Crystal, Symmetry, Method, Result
cubic TaSn, "P2₁3, No. 198", r2SCAN meta-GGA, Drude plasma frequency 3.78 eV; √⟨v_F²⟩ 5.57 ×10⁵ m/s; λ × ρ_0 19.6 ×10⁻¹⁶ Ω m²
Y2TaPt4Si3, P-4m2, r2SCAN meta-GGA, Drude plasma frequency 2.79 eV; √⟨v_F²⟩ 3.33 ×10⁵ m/s; λ × ρ_0 23.8 ×10⁻¹⁶ Ω m²; min. plasma freq. 1.98 eV; highest plasma frequency ω_p in any direction 3.11 eV; ρλ product along the best axis 19.5 ×10⁻¹⁶ Ω m²
orthorhombic ZrNb₂Al, "Cmcm, No. 63", r2SCAN meta-GGA, Drude plasma frequency 4.48 eV; √⟨v_F²⟩ 3.73 ×10⁵ m/s; λ × ρ_0 10.1 ×10⁻¹⁶ Ω m²; min. plasma freq. 3.01 eV; highest plasma frequency ω_p in any direction 5.92 eV; ρλ product along the best axis 5.88 ×10⁻¹⁶ Ω m²
monoclinic Ba₃SbO₆, "P2₁/c, No. 14", r2SCAN meta-GGA, Drude plasma frequency 0.60 eV; √⟨v_F²⟩ 0.94 ×10⁵ m/s; λ × ρ_0 146 ×10⁻¹⁶ Ω m²; min. plasma freq. 0.48 eV; highest plasma frequency ω_p in any direction 0.69 eV; ρλ product along the best axis 131 ×10⁻¹⁶ Ω m²
orthorhombic Ti₆NbSb, "Amm2, No. 38", r2SCAN meta-GGA, Drude plasma frequency 1.41 eV; √⟨v_F²⟩ 1.27 ×10⁵ m/s; λ × ρ_0 35.4 ×10⁻¹⁶ Ω m²; min. plasma freq. 1.28 eV; highest plasma frequency ω_p in any direction 1.52 eV; ρλ product along the best axis 29.8 ×10⁻¹⁶ Ω m²
rhombohedral LaIrSi₂, "R3̄m, No. 166", r2SCAN meta-GGA, Drude plasma frequency 3.46 eV; √⟨v_F²⟩ 5.03 ×10⁵ m/s; λ × ρ_0 21.5 ×10⁻¹⁶ Ω m²; min. plasma freq. 2.79 eV; highest plasma frequency ω_p in any direction 3.75 eV; ρλ product along the best axis 18.8 ×10⁻¹⁶ Ω m²
orthorhombic CaRhIn₄, "Pmma, No. 51", r2SCAN meta-GGA, Drude plasma frequency 3.68 eV; √⟨v_F²⟩ 7.78 ×10⁵ m/s; λ × ρ_0 29.5 ×10⁻¹⁶ Ω m²; min. plasma freq. 3.06 eV; highest plasma frequency ω_p in any direction 4.48 eV; ρλ product along the best axis 20.1 ×10⁻¹⁶ Ω m²
rhombohedral AgSeS, "R3m, No. 160", r2SCAN meta-GGA, Drude plasma frequency 4.77 eV; √⟨v_F²⟩ 6.56 ×10⁵ m/s; λ × ρ_0 14.7 ×10⁻¹⁶ Ω m²; min. plasma freq. 4.59 eV; highest plasma frequency ω_p in any direction 5.12 eV; ρλ product along the best axis 12.6 ×10⁻¹⁶ Ω m²
orthorhombic ErNiGe₃, "Cmmm, No. 65", r2SCAN meta-GGA, Drude plasma frequency 4.20 eV; √⟨v_F²⟩ 7.01 ×10⁵ m/s; λ × ρ_0 21.1 ×10⁻¹⁶ Ω m²; min. plasma freq. 2.58 eV; highest plasma frequency ω_p in any direction 4.90 eV; ρλ product along the best axis 15.6 ×10⁻¹⁶ Ω m²
monoclinic ScPtSi₃, "P2/m, No. 10", r2SCAN meta-GGA, Drude plasma frequency 3.76 eV; √⟨v_F²⟩ 6.10 ×10⁵ m/s; λ × ρ_0 22.9 ×10⁻¹⁶ Ω m²; min. plasma freq. 2.25 eV; highest plasma frequency ω_p in any direction 4.69 eV; ρλ product along the best axis 15.2 ×10⁻¹⁶ Ω m²
monoclinic Li₃PaNp₂Te₆, "C2/m, No. 12", r2SCAN+rVV10, Drude plasma frequency 0.97 eV; √⟨v_F²⟩ 1.42 ×10⁵ m/s; λ × ρ_0 86.8 ×10⁻¹⁶ Ω m²; min. plasma freq. 0.81 eV; highest plasma frequency ω_p in any direction 1.16 eV; ρλ product along the best axis 62.9 ×10⁻¹⁶ Ω m²
tetragonal Ni₂PtCu, "I4̄m2, No. 119", r2SCAN meta-GGA, Drude plasma frequency 5.60 eV; √⟨v_F²⟩ 4.22 ×10⁵ m/s; λ × ρ_0 9.09 ×10⁻¹⁶ Ω m²; min. plasma freq. 5.26 eV; highest plasma frequency ω_p in any direction 5.77 eV; ρλ product along the best axis 8.39 ×10⁻¹⁶ Ω m²
orthorhombic Ca₃Zn, "Pnma, No. 62", r2SCAN meta-GGA, Drude plasma frequency 2.59 eV; √⟨v_F²⟩ 3.08 ×10⁵ m/s; λ × ρ_0 24.2 ×10⁻¹⁶ Ω m²; min. plasma freq. 2.39 eV; highest plasma frequency ω_p in any direction 2.71 eV; ρλ product along the best axis 22.4 ×10⁻¹⁶ Ω m²
orthorhombic Y₃AgAl, "Cmcm, No. 63", r2SCAN meta-GGA, Drude plasma frequency 1.82 eV; √⟨v_F²⟩ 2.15 ×10⁵ m/s; λ × ρ_0 36.1 ×10⁻¹⁶ Ω m²; min. plasma freq. 1.24 eV; highest plasma frequency ω_p in any direction 2.05 eV; ρλ product along the best axis 29.5 ×10⁻¹⁶ Ω m²
monoclinic Sc₄FeBi, "C2/c, No. 15", r2SCAN meta-GGA, Drude plasma frequency 1.49 eV; √⟨v_F²⟩ 1.95 ×10⁵ m/s; λ × ρ_0 46.4 ×10⁻¹⁶ Ω m²; min. plasma freq. 1.20 eV; highest plasma frequency ω_p in any direction 1.87 eV; ρλ product along the best axis 31.3 ×10⁻¹⁶ Ω m²
monoclinic Sr₃Ni₂Sn₃, "C2/m, No. 12", r2SCAN meta-GGA, Drude plasma frequency 2.98 eV; √⟨v_F²⟩ 4.10 ×10⁵ m/s; λ × ρ_0 25.2 ×10⁻¹⁶ Ω m²; min. plasma freq. 2.06 eV; highest plasma frequency ω_p in any direction 3.86 eV; ρλ product along the best axis 16.5 ×10⁻¹⁶ Ω m²